Formula & System & Functional & Remark & Result \\
\hline
A-type La$_2$O$_3$ & copper-for-lanthanum substitution (Cu$_\text{La}$), net spin 2 μB at charge +2 and 1 μB at charge +1 & HISS & it has rearranged away from the named sites; the same atoms are lower as another defect; the host also self-traps holes; such barriers missed their lab check, and real ones can be far lower & classical hole trapping barrier from configuration-coordinate potential energy curves, defect charge +1 before capture 0.00 eV; Marcus hole-capture barrier, q = +1 0.00 eV \\
wurtzite GaN & manganese-for-gallium substitution complexed with interstitial hydrogen (Mn$_\text{Ga}$–H$_\text{i}$), net spin 4 μB at charge +1 and 5 μB at charge 0 & r²SCAN & such barriers missed their lab check, and real ones can be far lower & electron capture barrier E$_b$ (classical, CCD, initial charge state q = +1) 0.24 eV; Marcus activation energy for electron capture by the defect in charge state +1 0.26 eV; Marcus hole-capture barrier, q = 0 0.04 eV \\